First-principles data

* OH-terminated amorphous Al₂O₃ (7.2 OH nm⁻²), reaction O-H* + HfCl4 → O-HfCl3* + HCl at a full inhibitor layer of acetic acid (bound by AcOH + OH* → C2H3O2* + H2O; 5.4 per nm²), less one molecule per cell,, 1.11 nm² periodic slab, gas held at 10 Pa: transition-state theory on r²SCAN+rVV10 (remark: not checked against measurements; one patch of a glass that a learned potential made; the reference layer relaxed to a lower form; the slab has a lower form; with estimated vibrations) Arrhenius activation energy at 250 °C, relative to the adsorbed state 1.93 eV, log10(ν / s⁻¹) of the reaction out of the adsorbed state at 250 °C 13.1, base-10 logarithm of the unimolecular rate constant from the adsorbed state in s⁻¹ at 250 °C -5.5, log10 of the reaction probability per impingement at T = 250 °C -6.8
* dried amorphous SiO₂ surface exposing strained Si sites (free OH density 1.4 nm⁻²), reaction MoCl5 → MoCl4* + Cl* at a full inhibitor layer of butanethiol (bound by BuSH → C4H9S* + H*; 0.7 per nm²), 1.45 nm² periodic slab, gas held at 10 Pa: transition-state theory on HSE06-D3(BJ)//r²SCAN+rVV10 (remark: not checked against measurements; one patch of a glass that a learned potential made; the slab has a lower form; with estimated vibrations) Arrhenius activation energy at 400 °C, relative to the adsorbed state 1.10 eV, base-10 logarithm of the unimolecular rate constant from the adsorbed state in s⁻¹ at 400 °C 5.0, log10 of the reverse rate constant in s⁻¹ at 400 °C 0.7, lg(rf / s⁻¹) per site, reverse reaction excluded, T = 400 °C -2.1
* hydroxylated monoclinic ZrO2(-111), with 4.5 bridging OH per nm², reaction O-H* + MoCl5 → O-MoCl4* + HCl at a full inhibitor layer of aniline (bound by aniline + OH* → C6H6N* + H2O; 2.3 per nm²), 1.33 nm² cell, gas at 10 Pa: transition-state theory on optB88-vdW//r²SCAN+rVV10 (remark: not checked against measurements; from a constrained structure, not a true saddle; with estimated vibrations) Arrhenius activation energy at 400 °C, relative to the adsorbed state 1.33 eV, base-10 logarithm of the unimolecular rate constant from the adsorbed state in s⁻¹ at 400 °C 3.1, log10 of the reverse rate constant in s⁻¹ at 400 °C 10.4, log10 of the reaction probability per impingement at T = 400 °C -1.0
* F/NH-terminated amorphous Si₃N₄ (4.3 F nm⁻², 4.3 NH nm⁻²), reaction Ru(tmm)(CO)3 → Ru(tmm)(CO)2* + CO (Ru(tmm)(CO)3 = tricarbonyl(trimethylenemethane)ruthenium), 1.16 nm² periodic slab, gas held at 10 Pa: transition-state theory on ωB97M-V//r²SCAN+rVV10 (remark: r2SCAN+rVV10 missed its lab check on sticking probabilities; its edge-sharing tetrahedra may be unusually reactive; one patch of a glass that a learned potential made; the slab has a lower form; with estimated vibrations) Arrhenius activation energy at 250 °C, relative to the adsorbed state 2.08 eV, base-10 logarithm of the unimolecular rate constant from the adsorbed state in s⁻¹ at 250 °C -6.8, log10 of the reverse rate constant in s⁻¹ at 250 °C 2.0, log10 of the reaction probability per impingement at T = 250 °C -17.9
* clean ruthenium (0001) surface, reaction tBuCOOH → O2CtBu* + H* (by O-H scission; tBuCOOH = pivalic acid), 1.01 nm² periodic slab, gas held at 10 Pa: transition-state theory on optB88-vdW//r²SCAN+rVV10 (remark: r2SCAN+rVV10 missed its lab check on sticking probabilities) Arrhenius activation energy at 250 °C, relative to the adsorbed state 0.27 eV, base-10 logarithm of the unimolecular rate constant from the adsorbed state in s⁻¹ at 250 °C 10.3, log10 of the reverse rate constant in s⁻¹ at 250 °C 0.2, log10 of the reaction probability per impingement at T = 250 °C 0.0
* clean copper (111) surface, reaction Hf(NMe2)4 → C8H23HfN4* + H* (by C-H scission; Hf(NMe2)4 = tetrakis(dimethylamido)hafnium) at a full inhibitor layer of butyl(dimethylamino)dimethylsilane (bound by SiMe2(nBu)(NMe2) → SiC8H20N* + ½ H2; 1.3 per nm²), 1.48 nm² periodic slab, gas held at 10 Pa: transition-state theory on rev-vdW-DF2//r²SCAN+rVV10 (remark: not checked against measurements; with estimated vibrations) Arrhenius activation energy at 250 °C, relative to the adsorbed state 1.36 eV, base-10 logarithm of the unimolecular rate constant from the adsorbed state in s⁻¹ at 250 °C -3.2, log10 of the reverse rate constant in s⁻¹ at 250 °C 9.9, log10 of the reaction probability per impingement at T = 250 °C -16.2
* OH-terminated amorphous HfO₂ (6.7 OH nm⁻²), reaction Hf(NMe2)4 → HfC8H24N4(H)* (in which the surface's O-H bond parts, with what it took from the surface in brackets; Hf(NMe2)4 = tetrakis(dimethylamido)hafnium) at a full inhibitor layer of hexafluoroacetylacetone (enol) (bound by Hhfac + OH* → C5HO2F6* + H2O; 2.5 per nm²), 1.19 nm² periodic slab, gas held at 10 Pa: transition-state theory on optB88-vdW//r²SCAN+rVV10 (remark: not checked against measurements; an unconfirmed saddle; one patch of a glass that a learned potential made; with estimated vibrations) Arrhenius activation energy at 250 °C, relative to the adsorbed state 0.83 eV, base-10 logarithm of the unimolecular rate constant from the adsorbed state in s⁻¹ at 250 °C 0.7, lg(rf / s⁻¹) per site, reverse reaction excluded, T = 250 °C -6.6
* clean molybdenum (110) surface, reaction HfCl4 → HfCl3* + Cl* at a full inhibitor layer of aniline (bound by aniline → C6H6N* + ½ H2; 2.6 per nm²), 1.54 nm² periodic slab, gas held at 10 Pa: transition-state theory on r²SCAN+rVV10 (remark: not checked against measurements; an unconfirmed saddle; the inhibitors move aside, over an unknown barrier; with estimated vibrations) Arrhenius activation energy at 250 °C, relative to the adsorbed state 1.13 eV, log10(ν / s⁻¹) of the reaction out of the adsorbed state at 250 °C 13.1, base-10 logarithm of the unimolecular rate constant from the adsorbed state in s⁻¹ at 250 °C 2.2, log10 of the reverse rate constant in s⁻¹ at 250 °C 4.4, lg(rf / s⁻¹) per site, reverse reaction excluded, T = 250 °C -5.0
* pristine C54-TiSi₂(001), reaction MoO2Cl2 → MoOCl2* + O* at a full inhibitor layer of 3-hexyne (bound by hexyne → C6H9* + H*; 2.6 per nm²), 1.57 nm² periodic slab, gas held at 10 Pa: transition-state theory on rev-vdW-DF2//r²SCAN+rVV10 (remark: not checked against measurements; from a constrained structure, not a true saddle; its electronic state is in doubt; the slab has a lower form; with estimated vibrations) Arrhenius activation energy at 400 °C, relative to the adsorbed state 1.01 eV, base-10 logarithm of the unimolecular rate constant from the adsorbed state in s⁻¹ at 400 °C 5.7, log10 of the reverse rate constant in s⁻¹ at 400 °C 11.6, lg(rf / s⁻¹) per site, reverse reaction excluded, T = 400 °C 4.1
* hydroxylated h-La₂O₃(0001) with 10.0 OH nm⁻², reaction HfCl4 → HfCl3* + Cl*, 1.20 nm² periodic slab, gas held at 10 Pa: transition-state theory on rev-vdW-DF2//r²SCAN+rVV10 (remark: this method missed its lab check on sticking probabilities; includes a rearrangement of the surface; other bonds change too; the slab has a lower form; the surface has many forms, and lower ones may exist) Arrhenius activation energy at 250 °C, relative to the adsorbed state 0.69 eV, base-10 logarithm of the unimolecular rate constant from the adsorbed state in s⁻¹ at 250 °C 6.2, lg(rf / s⁻¹) per site, reverse reaction excluded, T = 250 °C 4.1
* OH-covered Cu₂O(100) (5.6 bridging OH per nm²), a model for native Cu oxide, reaction OH* + BuSH → SBu* + H2O (BuSH = butanethiol), 1.43 nm² periodic slab, gas held at 10 Pa: transition-state theory on rev-vdW-DF2//r²SCAN+rVV10 (remark: this method missed its lab check on sticking probabilities) Arrhenius activation energy at 250 °C, relative to the adsorbed state 0.52 eV, base-10 logarithm of the unimolecular rate constant from the adsorbed state in s⁻¹ at 250 °C 7.4, log10 of the reverse rate constant in s⁻¹ at 250 °C 9.0, log10 of the reaction probability per impingement at T = 250 °C -4.4
* clean tungsten (110) surface, reaction HfCl4 → HfCl3* + Cl* at a full inhibitor layer of trimethylamine (bound by NMe3 → C3H8N* + ½ H2; 3.4 per nm²), 1.48 nm² periodic slab, gas held at 10 Pa: transition-state theory on optB88-vdW//r²SCAN+rVV10 (remark: not checked against measurements; from a constrained structure, not a true saddle; the inhibitors move aside, over an unknown barrier; the top may be a constrained point on the way into the layer; with estimated vibrations) Arrhenius activation energy at 250 °C, relative to the adsorbed state 0.27 eV, base-10 logarithm of the unimolecular rate constant from the adsorbed state in s⁻¹ at 250 °C 9.5, log10 of the reverse rate constant in s⁻¹ at 250 °C 7.2, lg(rf / s⁻¹) per site, reverse reaction excluded, T = 250 °C 1.5
* bare TiN(100), reaction RuO4 → RuO3* + O* at a full inhibitor layer of CF3COOH (bound by CF3COOH → C2O2F3* + ½ H2; 5.6 per nm²), less one molecule per cell,, 1.78 nm² cell, gas at 10 Pa: transition-state theory on r²SCAN+rVV10 (remark: not checked against measurements; with estimated vibrations) Arrhenius activation energy at 250 °C, relative to the adsorbed state 0.99 eV, log10(ν / s⁻¹) of the reaction out of the adsorbed state at 250 °C 13.2, base-10 logarithm of the unimolecular rate constant from the adsorbed state in s⁻¹ at 250 °C 3.7, log10 of the reverse rate constant in s⁻¹ at 250 °C 9.7, lg(rf / s⁻¹) per site, reverse reaction excluded, T = 250 °C 3.6
* OH-terminated amorphous Ta₂O₅ (4.7 OH nm⁻²), reaction O-H* + HfCl4 → O-HfCl3* + HCl at a full inhibitor layer of butanethiol (bound by BuSH + OH* → C4H9S* + H2O; 3.1 per nm²), less one molecule per cell,, 1.27 nm² periodic slab, gas held at 10 Pa: transition-state theory on r²SCAN+rVV10 (remark: not checked against measurements; an unconfirmed saddle; one patch of a glass that a learned potential made; the slab has a lower form; with estimated vibrations) Arrhenius activation energy at 250 °C, relative to the adsorbed state 0.78 eV, log10(ν / s⁻¹) of the reaction out of the adsorbed state at 250 °C 13.1, base-10 logarithm of the unimolecular rate constant from the adsorbed state in s⁻¹ at 250 °C 5.6, log10 of the reverse rate constant in s⁻¹ at 250 °C 12.6, log10 of the reaction probability per impingement at T = 250 °C 0.0
* Ge(100)-2×1:H, with a single H on every dimer atom, reaction GeCl4 → GeCl3* + Cl*, 1.28 nm² periodic slab, gas held at 10 Pa: transition-state theory on HSE06-D3(BJ)//r²SCAN+rVV10 (remark: r2SCAN+rVV10 missed its lab check on sticking probabilities; from a constrained structure, not a true saddle; with estimated vibrations) Arrhenius activation energy at 250 °C, relative to the adsorbed state 1.10 eV, base-10 logarithm of the unimolecular rate constant from the adsorbed state in s⁻¹ at 250 °C 1.8, log10 of the reverse rate constant in s⁻¹ at 250 °C -1.9, lg(rf / s⁻¹) per site, reverse reaction excluded, T = 250 °C -5.7